First-principles data

zincblende InN / r2SCAN / absorption cross section per unit volume of a small sphere in water from 400 to 700 nm 7.2 μm²/μm³ / absorption cross section per unit volume of a small sphere in water from 700 to 1350 nm 3.7 μm²/μm³
Y₅IrCu₄ (P4/mmm) / r2SCAN / absorption cross section per unit volume of a small sphere in water from 400 to 700 nm 27 μm²/μm³ / absorption cross section per unit volume of a small sphere in water from 700 to 1350 nm 7.4 μm²/μm³
ScNbAs (Pnma) / r2SCAN / absorption cross section per unit volume of a small sphere in water from 400 to 700 nm 13 μm²/μm³ / absorption cross section per unit volume of a small sphere in water from 700 to 1350 nm 4.5 μm²/μm³
La₂Pd₄Ga₃Sn (P4̄m2) / r2SCAN / absorption cross section per unit volume of a small sphere in water from 400 to 700 nm 28 μm²/μm³ / absorption cross section per unit volume of a small sphere in water from 700 to 1350 nm 4.8 μm²/μm³
BiTiGeO₆ (P3̄1c) / r2SCAN / absorption cross section per unit volume of a small sphere in water from 400 to 700 nm 12 μm²/μm³ / absorption cross section per unit volume of a small sphere in water from 700 to 1350 nm 6.8 μm²/μm³
Cs3Ca4F12 (Im-3m) / r2SCAN / absorption cross section per unit volume of a small sphere in water from 400 to 700 nm 0.02 μm²/μm³ / absorption cross section per unit volume of a small sphere in water from 700 to 1350 nm 0.38 μm²/μm³
Y₂Co₃Ru (R3̄m) / r2SCAN / absorption cross section per unit volume of a small sphere in water from 400 to 700 nm 13 μm²/μm³ / absorption cross section per unit volume of a small sphere in water from 700 to 1350 nm 4.0 μm²/μm³
Ba₄MgAg₃ (Pmm2) / r2SCAN / absorption cross section per unit volume of a small sphere in water from 400 to 700 nm 45 μm²/μm³ / absorption cross section per unit volume of a small sphere in water from 700 to 1350 nm 7.1 μm²/μm³
Ca₂Cu₃Zn₄ (Fmmm) / r2SCAN / absorption cross section per unit volume of a small sphere in water from 400 to 700 nm 17 μm²/μm³ / absorption cross section per unit volume of a small sphere in water from 700 to 1350 nm 3.6 μm²/μm³
Ti2Ni9Cu (P4/mmm) / r2SCAN / absorption cross section per unit volume of a small sphere in water from 400 to 700 nm 9.5 μm²/μm³ / absorption cross section per unit volume of a small sphere in water from 700 to 1350 nm 2.3 μm²/μm³
pyrochlore Bi₂Ir₂O₇ / r2SCAN / absorption cross section per unit volume of a small sphere in water from 400 to 700 nm 6.0 μm²/μm³ / absorption cross section per unit volume of a small sphere in water from 700 to 1350 nm 18 μm²/μm³
LaSc₂Ru (P4/mmm) / r2SCAN / absorption cross section per unit volume of a small sphere in water from 400 to 700 nm 18 μm²/μm³ / absorption cross section per unit volume of a small sphere in water from 700 to 1350 nm 4.6 μm²/μm³